Simulation summary

With hybrid DFT (HSE06), we obtain for SnGe4Si in I-4m2 an E_form of 0.06 eV/atom.